First-principles data

We ran PBEsol (partly with r2SCAN force constants) + T-matrix and Boltzmann transport on Sb_C in 3C-silicon carbide in F-43m (N_defect = 1e20 cm^-3, charge state +1, free-carrier scattering omitted) (remark: the same calculation in r2SCAN missed its lab check on dopants that give free carriers; the defect's scattering is probably a little low; may not be converged in the phonon mesh) and found that its lattice thermal conductivity at 300 K (with only the defect's force-constant change) is 289 W/(m K).